Computed values

Compound, Symmetry, Functional, Elastic constant C44 [GPa], Poisson's ratio (Hill average)
Ti3Au5, P4/mmm, PET-OMat-S (machine-learned potential), 61.95, 0.402